Computed values

Ti3HfCN3 in P4mm / SevenNet-0 (machine-learned potential) / incompressibility 281 GPa
ordered AlAs0.5Sb0.5 in P-4m2, +1.5% equibiaxial strain in (001), other strain components zero / DFT (r2SCAN) / average electron effective mass 0.16 m0